mBEEF predicts that the La2GaTe(001) surface (space group No. 63) (17.4 Å slab) has a density of states within about 0.2 eV of the Fermi level of 0.732 states/eV per atom.
r²SCAN predicts that the (110) surface of WRu2Zn (space group P4/mmm) (6.5 Å film) has a mean distance to the nearest neighbour of 2.576 Å, a distance between the film's outermost nuclei of 4.905 Å and a shortest distance between two atoms of 2.541 Å.